{"formula": "Hf₂Ag₇Au", "sg": "Amm2, No. 38", "xc": "r2SCAN", "density of states within about 0.4 eV of the Fermi level [states/eV per atom]": 0.510, "energy of mixing from HfAu4 and HfAg4 in the I4/mmm structure [meV/atom]": 13.80}
{"formula": "AgCuGa₄", "sg": "P4/mmm, No. 123", "case": "(101) face, 10.2-Å-thick slab", "xc": "HSE06", "remark": "doubtful: it includes the strain energy of another functional's geometry", "surface energy [J/m²]": 0.79}
{"formula": "La2Ir", "sg": "P-3m1", "case": "(10-10) surface, 14.6 Å film", "xc": "r²SCAN+SOC", "density of states within about 0.2 eV of the Fermi level [states/eV per atom]": 0.950}
{"formula": "MnPtS₂O₈", "sg": "C2/m, No. 12", "xc": "PBEsol", "remark": "doubtful", "calculated band gap [eV]": 0.61}
{"formula": "Ta₂AuAl", "sg": "P4mm, No. 99", "case": "(110) face, 8.0-Å-thick slab", "xc": "HSE06", "calculated band gap [eV]": 0.00}
{"formula": "CaHf₃N₄", "sg": "P6₃/mmc, No. 194", "case": "neutral Hf self-interstitial, cell size N_atoms = 48", "xc": "r2SCAN", "largest shift of a host atom [Å]": 1.839}
{"formula": "ramsdellite TiO₂", "sg": "Pnma, No. 62", "case": "(100) face, 9.4-Å-thick slab", "xc": "r2SCAN", "surface energy [J/m²]": 0.68, "lab value": "TiO2 (rutile, P42/mnm): mean surface energy = 2.2 J/m² (surface enthalpy)"}
{"formula": "UNi₄Al", "sg": "F4̄3m, No. 216", "xc": "r²SCAN+SOC", "density of states within about 0.4 eV of the Fermi level [states/eV per atom]": 1.253}
{"formula": "NbSe₂IBr", "sg": "P1̄, No. 2", "case": "S incorporated on the I sublattice, substituted fraction x = 1/6", "xc": "LDA", "remark": "doubtful: it includes the strain energy of another functional's geometry", "substitution energy [eV]": 0.98}
{"formula": "CaPt₄Al₆", "sg": "P6̄m2, No. 187", "case": "In incorporated on the Al sublattice (5-fold site), substituted fraction x = 1/18", "xc": "HSE06", "substitution energy [eV]": 1.09}
{"formula": "Nb₈Ni", "sg": "I4/mmm, No. 139", "case": "(100) face, 9.6-Å-thick slab", "xc": "BEEF-vdW", "remark": "doubtful: it includes the strain energy of another functional's geometry", "surface energy [J/m²]": 2.65}
{"formula": "Sc₅Co₄Sn", "sg": "P4/mmm, No. 123", "xc": "PBEsol", "elastic constant C33 [GPa]": 187.1, "elastic constant C44 [GPa]": 46.73, "Poisson's ratio (Hill average)": 0.297, "longitudinal speed of sound in a polycrystal [km/s]": 5.481, "transverse speed of sound in a polycrystal [km/s]": 2.947, "elastic Debye temperature [K]": 388.6}
{"formula": "AgIn₅S₄Se₄", "sg": "P4̄2m, No. 111", "case": "Zr incorporated on the In sublattice (next to 2 S and 2 Se), substituted fraction x = 1/10", "xc": "AM05", "calculated widest gap near the Fermi level [eV]": 0.343, "calculated gap between filled and empty levels [eV]": 0.000}
{"formula": "RbSnCl3", "sg": "P21/m", "case": "(100) surface, 22.0 Å film", "xc": "vdW-DF3-opt2", "remark": "doubtful: it includes the strain energy of another functional's geometry", "surface energy [J/m²]": 0.19}
{"formula": "YPtPdIn", "sg": "F4̄3m, No. 216", "xc": "r2SCAN", "lattice constant a [Å]": 6.753}
{"formula": "GaAl₅Sb₆", "sg": "R3, No. 146", "case": "neutral Ga on the Al site (site 2 of 3), 48-atom supercell, referenced to the pure elements", "xc": "optB86b-vdW", "remark": "doubtful: it includes the strain energy of another functional's geometry", "defect formation energy [eV]": 0.10}
{"formula": "In₂Ga₃AlSb₆", "sg": "Pm, No. 6", "case": "Si incorporated on the Al sublattice, substituted fraction x = 1/4", "xc": "r2SCAN", "lattice constant a [Å]": 7.724, "lattice constant b [Å]": 4.436, "lattice constant c [Å]": 10.88, "mean distance from the doped site to its 4 nearest neighbours [Å]": 2.631, "change in volume per atom [%]": 0.407}
{"formula": "WMo2O8", "case": "neutral W-on-Mo antisite in a sheet, 33-atom cell", "xc": "r2SCAN", "remark": "doubtful", "work function [eV]": 5.76}
{"formula": "ordered ZrSn₀.₅Si₀.₅Te", "sg": "P4̄m2, No. 115", "case": "Ta incorporated on the Zr sublattice, substituted fraction x = 1/8", "xc": "PBEsol", "substitution energy [eV]": 2.14}
{"formula": "MgCu₂SiS₄", "sg": "Pmn2₁, No. 31", "case": "Ga incorporated on the Mg sublattice, substituted fraction x = 1/4", "xc": "r²SCAN+D4", "net spin moment of the cell [μB]": 1, "largest spin moment on one atom [μB]": 0.246}
{"formula": "TaMo3Se7Te", "sg": "P1", "case": "Sb substituting for Se (site 1 of 7), 1 in 14", "xc": "optB88-vdW", "remark": "doubtful: it includes the strain energy of another functional's geometry", "substitution energy [eV]": 1.94}
{"formula": "Sc4FeGa3", "sg": "P4/mmm", "case": "(110) surface, 6.8 Å film", "xc": "HSE06", "net moment [μB per atom]": 0.12}
{"formula": "In5PAsSb3", "sg": "Imm2", "case": "(010) surface, 6.7 Å film", "xc": "r2SCAN", "calculated band gap [eV]": 0.35}
{"formula": "Nb₄VRu", "sg": "Cmmm, No. 65", "xc": "r2SCAN", "volume [Å³ per atom]": 16.4}